DFT results

In on Hf's site next to In on Hf's site in monoclinic HfO2 (P21/c) (charge 0, atom: In with 7 O at 2.09 to 2.42 Å, part of the defect) was studied in r²SCAN ΔSCF (remark: such values missed their lab check, which had only other elements), where its In 3d BE shift referenced to the indium-on-hafnium defect with charge -1 equals 0.58 eV, its initial-state contribution to the In 3d core-level shift relative to substitutional In on the Hf site in charge state -1 equals 0.58 eV and its In 3d XPS shift due to final-state effects (referenced to indium substituting for hafnium in the -1 charge state) equals 0.00 eV.

Within ωB97X-D3(BJ), the gas-phase reaction MoOCl3F + HF → MoOCl2F2 + HCl is found to have a distance between the Mo and Cl atoms of the reacting bond in the first reactant of 2.26 Å, a Mayer bond order of the reacting Mo-Cl bond in the first reactant of 1.12, a Hirshfeld atomic charge on molybdenum in reactant 1 of 0.89 e, a separation between the H and F atoms of the second reactant's reacting bond of 0.93 Å and a Mayer bond index for the H-F bond that reacts in the second reactant of 0.97.

F on O's site in amorphous In-Ga-Zn oxide (In:Ga:Zn = 1:1:2) (at an O site originally bonded to Ga at 1.86 Å, Ga at 1.88 Å, Zn at 1.99 Å) was studied in HSE (remark: a learned potential made the glass; not checked against measurements; one site in one model), where its Fermi level, counted upwards from the conduction band minimum, at which the ion takes two electrons and parts into a neutral O vacancy and a distant ion (charge +1) equals 0.60 eV.

Ca_{Ga} in zinc-blende gallium(III) arsenide (charge -1) was studied in r²SCAN, where its average net Bader charge of 4 arsenic atoms at a distance of 2.7 Å from the defect centre equals -0.91 e and its average net Bader charge of 11 gallium atoms at a distance of 4.1 Å from the defect centre equals 0.67 e.

Within HSE06 on r²SCAN+rVV10 geometries, γ-InSe (R3m) doped with Cl on 3.12% of the Se sites (5.3×10²⁰ cm⁻³) (bulk layered crystal, periodic array of neutral dopants, site beside 3 In (in its layer's upper half, along z), at the undoped r2SCAN+rVV10 lattice, no spin-orbit coupling) (remark: this method missed its lab check; the sampled k-points may miss some valleys) is found to have an increase in the absorption threshold energy on adding the same number of electrons to the undoped host in jellium of 0.901 eV, an electron optical mass in the jellium-doped pure host at equal carrier density of 0.328 m_0 and a bare plasma energy of the jellium-doped host at the same electron density of 1.49 eV.

IrCl(CO)3 + (CH3)3CNH2 → Ir((CH3)3CNH)(CO)3 + HCl (protonolysis, gas phase) was studied in ωB97X-D3(BJ), where its distance between the Ir and Cl atoms of the reacting bond in the first reactant equals 2.33 Å, its Mayer bond order of the reacting Ir-Cl bond in the first reactant equals 0.75, its Hirshfeld atomic charge on iridium in reactant 1 equals 0.00 e, its separation between the H and N atoms of the second reactant's reacting bond equals 1.02 Å and its Mayer bond index for the H-N bond that reacts in the second reactant equals 0.99.

Si_{Ga}–Be_{Ga} in beta-gallium(III) oxide (C2/m) (in its lowest form at each charge) was studied in r²SCAN (remark: not checked against measurements), where its relaxation volume in charge state 0 equals -12.4 Å³, its strain derivative of the formation energy in charge state 0 under tensile biaxial strain in the (001) plane equals 168 meV/% and its strain derivative of the defect formation energy under uniaxial tension along [100], charge state 0 equals 12 meV/%.

Within PBEsol ΔSCF on r²SCAN+rVV10 geometries, a surface Pd atom (bonded to 9 Pd, and to N of the adsorbate; 0.1 Å above the adsorbate-free surface's top heavy atom; one of 2 alike) beside the adsorbed product of the step NH3 → NH2* + H* (NH3 dissociates at a bond to H) on clean Pd(111) (coverage 0.95 per nm²) (remark: the product may have lower forms) is found to have a binding energy of the Pd 3d5/2 photoemission line (zero at the Fermi level, calibrated using one measured line) of 335.45 eV and an EB(Pd 3d5/2) − EB(substrate Pd 3d5/2) of 0.37 eV.